| crystal | space group | functional | remark | formation energy referenced to the Pmm2 phases of InAlPAs and InAlPSb [meV/atom] |
|---|---|---|---|---|
| In₃Al₃P₃Sb₂As | Pmm2 | PBE+D3(BJ) | doubtful: it includes the strain energy of another functional's geometry | 11.40 |